{"compound": "LaTaO4", "space_group": "Cmc21", "system": "Ta on La's site", "method": "r2SCAN with HSE06 band edges", "remark": "The perfect crystal gains by a distortion that a defect or a carrier set off in another calculation, so it is probably unstable at 0 K, and these numbers are for the undistorted form", "300 K emission peak width (FWHM) for capture of a VBM hole by the +1 charge state [eV]": 0.63}
{"compound": "4H-SiC", "system": "Ta_C center, Wyck. 2a, frac. coords. 0 0 0.19", "method": "r2SCAN with HSE06 band edges", "PL band width W(300 K) for electron capture by the +2 state [eV]": 0.42}
{"compound": "cubic Sc2O3", "space_group": "#206", "system": "F_O center", "method": "DD-RSH-CAM", "300 K emission peak width (FWHM) for capture of a VBM hole by the 0 charge state [eV]": 0.74}
{"compound": "Sc11Nb3O24", "space_group": "P1", "system": "Fe on Sc's site, site 1a at 0.53 0.28 0.18", "method": "r2SCAN with HSE06 band edges", "remark": "further charges may be stable", "PL band width W(300 K) for electron capture by the +1 state [eV]": 0.75}
{"compound": "cubic BaSnO3", "system": "K_Ba center", "method": "DD-RSH-CAM", "remark": "further charges may be stable", "PL band width W(300 K) for electron capture by the 0 state [eV]": 0.66}
{"compound": "HgZn2Te3", "space_group": "#9", "system": "Te_i center", "method": "r2SCAN+rVV10 with HSE06 band edges", "PL band width W(300 K) for electron capture by the +1 state [eV]": 0.27}
{"compound": "Ba3MgSb2O9", "space_group": "P63/mmc", "system": "Sb on Mg's site", "method": "r2SCAN with HSE06 band edges", "remark": "further charges may be stable", "300 K emission peak width (FWHM) for capture of a VBM hole by the +1 charge state [eV]": 0.67}
{"compound": "ZnBe2S3", "space_group": "#43", "system": "V_Zn center", "method": "r2SCAN with HSE06 band edges", "remark": "further charges may be stable", "PL band width W(300 K) for electron capture by the -1 state [eV]": 0.38}
{"compound": "SrS2", "space_group": "#140", "system": "As_S center", "method": "r2SCAN with HSE06 band edges", "PL band width W(300 K) for electron capture by the 0 state [eV]": 0.36}
{"compound": "ScAl7N8", "space_group": "#8", "system": "C_N center, at (0.03, 0.26, 0.18) on the 4b Wyckoff position", "method": "r2SCAN with HSE06 band edges", "remark": "further charges may be stable", "PL band width W(300 K) for electron capture by the 0 state [eV]": 0.56}
{"compound": "MgP2", "space_group": "#96", "system": "S_P center, at (0.02, 0.02, 0.63) on the 8b Wyckoff position", "method": "r2SCAN with HSE06 band edges", "300 K emission peak width (FWHM) for capture of a VBM hole by the 0 charge state [eV]": 0.51}
{"compound": "Ca2SnO4", "space_group": "#55", "system": "Ca_Sn center", "method": "DFT-HSE06", "PL band width W(300 K) for electron capture by the -1 state [eV]": 0.58}
{"compound": "MgSeO3", "space_group": "#62", "system": "C_O center, 8d: 0.18, 0.08, 0.36", "method": "r2SCAN with HSE06 band edges", "300 K emission peak width (FWHM) for capture of a VBM hole by the -2 charge state [eV]": 0.65}
{"compound": "sulvanite-type Cu3VSe4", "system": "v_Se center", "method": "r2SCAN with HSE06 band edges", "remark": "further charges may be stable", "PL band width W(300 K) for electron capture by the +1 state [eV]": 0.25}
{"compound": "Mg3(BO3)F3", "space_group": "P63/m", "system": "F vacancy", "method": "r2SCAN with HSE06 band edges", "300 K emission peak width (FWHM) for capture of a VBM hole by the 0 charge state [eV]": 0.86}
{"compound": "NaZnPO4", "space_group": "P21/c", "system": "Zn vacancy", "method": "r2SCAN with HSE06 band edges", "PL band width W(300 K) for electron capture by the -1 state [eV]": 0.80}
{"compound": "LiTiF5", "space_group": "#15", "system": "Mg_Li center", "method": "r2SCAN with HSE06 band edges", "remark": "further charges may be stable", "300 K emission peak width (FWHM) for capture of a VBM hole by the 0 charge state [eV]": 0.83}
{"compound": "tetragonal BiOCl", "space_group": "P4/nmm", "system": "Se on Cl's site", "method": "r2SCAN+rVV10 with HSE06 band edges", "PL band width W(300 K) for electron capture by the 0 state [eV]": 0.46}
{"compound": "M'-YTaO4", "space_group": "#13", "system": "Cl_O center, 4g site at (0.25, 0.08, 0.6)", "method": "r2SCAN with HSE06 band edges", "300 K emission peak width (FWHM) for capture of a VBM hole by the 0 charge state [eV]": 0.61}
{"compound": "Ca2ZrO4", "space_group": "#55", "system": "La_Ca center", "method": "r2SCAN with HSE06 band edges", "remark": "further charges may be stable", "300 K emission peak width (FWHM) for capture of a VBM hole by the 0 charge state [eV]": 0.65}
{"compound": "Ge8Se7S", "space_group": "#2", "system": "Co_Ge center, Wyckoff site 2i, x = 0.33, y = 0.73, z = 0.63", "method": "r2SCAN+rVV10 with HSE06 band edges", "PL band width W(300 K) for electron capture by the 0 state [eV]": 0.27}
{"compound": "MgSeO4", "space_group": "#62", "system": "H_i center", "method": "r2SCAN with HSE06 band edges", "300 K emission peak width (FWHM) for capture of a VBM hole by the 0 charge state [eV]": 0.86}
{"compound": "HgCdO2", "space_group": "C2/m", "system": "N on O's site", "method": "DFT-HSE06", "remark": "The perfect crystal gains by a distortion that a defect or a carrier set off in another calculation, so it is probably unstable at 0 K, and these numbers are for the undistorted form", "300 K emission peak width (FWHM) for capture of a VBM hole by the -1 charge state [eV]": 0.41}
{"compound": "ZrF4", "space_group": "#14", "system": "H_i center", "method": "r2SCAN with HSE06 band edges", "300 K emission peak width (FWHM) for capture of a VBM hole by the 0 charge state [eV]": 0.80}